Computed values

1. MoPO4 (P-1): the RPA on the spins' coupling (on r2SCAN+U's orbitals) E_AFM − E_FM (RPA) -188 meV per magnetic atom
2. SrMnGa2O6 (I41/a, no. 88): r2SCAN+U (remark: the magnetic order is undecided) largest atomic magnetic moment 2.63 μB, saturation magnetic polarisation J_s 0.26 T, ferromagnetic stabilization energy relative to the lowest competing magnetic order 0.0 meV per magnetic atom
3. Sn2(PO4)F (P-1, no. 2): r2SCAN+rVV10 formation energy -2.09 eV per atom
4. Si3S4 (C2, no. 5): r2SCAN+rVV10 volume per atom 21.6 Å³/atom
5. ZrTi2O5 (C2/c): r2SCAN+U volume per atom 11.9 Å³/atom
6. ZnNbF6 (P21/c, no. 14): r2SCAN density 5.06 g/cm3, energy relative to competing phases 70 meV atom⁻¹, cohesive energy 4.59 eV per atom
7. MgV2O3 (I4/mmm, no. 139): r2SCAN+U energy gain ΔE of the spin-spiral (SS) state vs. the lowest collinear state 15.2 meV per magnetic atom, twist rate of the spin spiral 850 ° per nm, spin-spiral period 4 Å, deviation from collinearity of the nearest mutually rotated spins in the spin spiral 90 deg
8. Mn2Ni3Ge2 (P-4m2, no. 115): r2SCAN density 7.82 g/cm3, cohesive energy 4.31 eV per atom, DOS at the Fermi level 0.469 per eV per atom
9. CaFe2Ge2 (C2/m): r2SCAN net magnetic moment μ 0.00 μB per atom
10. Ta3WMoB5O20 (I41md): HSE06 HSE06 Young's modulus 408 GPa, shear modulus calculated with the HSE06 hybrid functional 161 GPa, B_0 291 GPa
11. Sc2RhIr11Sn2B2 (Cm, no. 8), (111) slab: r2SCAN E_surf 2.24 J m-2
12. Hf3IrC2 (P63/mmc, no. 194), (10-11) slab: r2SCAN E_surf 2.11 J m-2
13. Co3PdCu4Be2 (P4/mmm, no. 123): r2SCAN largest atomic magnetic moment 1.60 μB, saturation magnetic polarisation J_s 0.00 T, spin polarization ratio at the Fermi energy (absolute value) 0.00 %, ferromagnetic stabilization energy relative to the lowest competing magnetic order -17 meV per magnetic atom
14. Mg2Cr3VTe8 (R-3m, no. 166): r2SCAN+rVV10 largest atomic magnetic moment 3.20 μB, saturation magnetic polarisation J_s 0.33 T, spin polarization ratio at the Fermi energy (absolute value) 97 %, ferromagnetic stabilization energy relative to the lowest competing magnetic order 19 meV per magnetic atom
15. Pa2AsS (P4/mmm, no. 123): r2SCAN B_0 121 GPa
16. MgTiTe (P3m1, no. 156): r2SCAN+rVV10 volume per atom 27.5 Å³/atom
17. Na2Pa2Ta2O11 (C2/c, no. 15): r2SCANh computed band gap E_g 4.31 eV
18. Gd3Y13O24 (P1, no. 1), (1-31) slab: r2SCAN E_surf 1.07 J m-2
19. TiTaCr (P3m1, no. 156): r2SCAN formation energy 0.08 eV per atom
20. BiSbF (C2/m, no. 12): r2SCAN+rVV10 volume per atom 24.7 Å³/atom
21. MgMn2Rh2P4 (P21/m): r2SCAN (remark: the magnetic order is undecided) saturation magnetic polarisation J_s 0.32 T, spin polarization ratio at the Fermi energy (absolute value) 19 %, ferromagnetic stabilization energy relative to the lowest competing magnetic order -51 meV per magnetic atom
22. Ti2VAl (Cmcm, no. 63), (041) slab: r2SCAN E_surf 2.11 J m-2
23. Co4GaGe3 (R3): r2SCAN formation energy -0.09 eV per atom
24. ZnGa2O2 (P21/c, no. 14): r2SCAN density 5.45 g/cm3, energy relative to competing phases 55 meV atom⁻¹, cohesive energy 3.93 eV per atom, DOS at the Fermi level 0.06 per eV per atom
25. Ir3BSb (P21/m, no. 11): r2SCAN+rVV10 net magnetic moment μ 0.00 μB per atom
26. BaI2 (Fm-3m): derived from diffusion Monte Carlo on cohesion (with LDA's fixed nodes) and from the RPA on formation and cohesion (on r2SCAN's orbitals) RPA underbinding in the cohesive energy 0.22 eV per atom
27. SrAs3 (C2/m), (001) surface: r2SCAN work function Φ 2.69 eV
28. Ca2MgO3 (P-3m1): r2SCAN formation energy -3.06 eV per atom
29. NaZnAl2N3 (Pbca): r2SCAN+rVV10 density 3.83 g/cm3, energy relative to competing phases 28 meV atom⁻¹, cohesive energy 4.52 eV per atom
30. PtIn2Se5 (I-4m2, no. 119): r2SCAN+rVV10 density 6.67 g/cm3, energy relative to competing phases 23 meV atom⁻¹, cohesive energy 3.68 eV per atom
31. Au2ScRuO6 (Cmmm, no. 65): r2SCAN volume per atom 15.4 Å³/atom
32. cubic antiperovskite Ca3BiN: r2SCAN+rVV10 density 4.95 g/cm3, cohesive energy 4.05 eV per atom